r2SCAN meta-GGA gives Fe2OSe (space group R-3m) a net spin moment of 1.8 μB/atom.
revPBE predicts that FePt2Ni (space group P4/mmm) (-2% uniaxial strain along [001]) has a net spin moment of 1.2 μB/atom.
DFT (PBE) predicts that MnFe3 intermetallic (space group P4/mmm) has a net spin moment of 1.7 μB/atom.
DFT (PBEsol) gives calcium manganese antimonide (CaMn2Sb2) (space group P-3m1) a net spin moment of 0.0 μB/atom.
DFT-LDA predicts that RbVFeO6 (space group Imma) has a net spin moment of 0.2 μB/atom.
DFT (PBEsol) predicts that Co3Pt2Ni3 intermetallic (space group Pm) (+1.5% uniaxial strain parallel to [010]) has a net spin moment of 1.0 μB/atom.
DFT (PBEsol) predicts that CoNi2RhAl4 intermetallic (space group P4/mmm) has a net spin moment of 0.1 μB/atom.
r2SCAN meta-GGA gives sodium chromium oxide (NaCr8O13) (space group R-3) a net spin moment of 1.0 μB/atom.
rev-vdW-DF2 predicts that molybdenum rhenium telluride (MoReTe4) (space group P-6m2) has a net spin moment of 0.1 μB/atom.
PW91 gives YMnGa intermetallic (space group P4/nmm) a net spin moment of 0.8 μB/atom.
DFT (PBEsol) predicts that IrCo2NiAl4 intermetallic (space group Pmmm) (-1.5% isotropic strain within the (001) plane) has a net spin moment of 0.0 μB/atom.
DFT (PBEsol) predicts that calcium chromium chloride (CaCrCl5) (space group C2/c) (same cell size and shape as CaTiCl5) has a net spin moment of 0.4 μB/atom.
PBEsol+U predicts that hafnium zirconium vanadium oxide (Hf2ZrVO8) (space group Cmmm) (-3.6% (001) biaxial strain, out-of-plane dimension fixed) has a net spin moment of 0.1 μB/atom.
DFT (PBEsol) predicts that ZnCoSiO4 (space group Imma) (+1% isotropic strain within the (100) plane) has a net spin moment of 0.0 μB/atom.
DFT (PBEsol) gives strontium iron oxide (Sr4Fe4O11) (space group Cmmm) (-3% uniaxial strain parallel to [001]) a net spin moment of 0.7 μB/atom.
DFT (PBEsol) predicts that chromium manganese arsenide (Cr2MnAs3) (space group P-3m1) (remark: doubtful: the run may have ended in a false, metastable or unconverged electronic or spin state) has a net spin moment of 0.6 μB/atom.